compound, space group, method, direct absorption edge (α = 1 μm⁻¹) [eV], calculated absorption onset relative to the band gap [eV], direct absorption edge (α = 10 μm⁻¹) [eV], optical absorption coefficient for vertical transitions at a wavelength of 589 nm [per μm], theoretical maximum power conversion efficiency of a 0.5 μm thick solar cell from direct absorption [%]
rhombohedral Bi6MoO12, "R-3, No. 148", r2SCAN shifted to the HSE06 gap, 3.03, 0.33, 3.18, 0.00, 3.9
CdSeF6, R-3, r2SCAN shifted to the HSE06 gap, 5.28, 0.46, 5.31, 0.00, 0.0
orthorhombic CsHg2F5, "Immm, No. 71", r2SCAN shifted to the HSE06 gap, 4.07, 0.82, 4.93, 0.00, 0.0
monoclinic KVO2(SeO4)·H2O, "P2_1/c, No. 14", r2SCAN shifted to the HSE06 gap, 4.68, 0.19, 5.30, 0.00, 0.0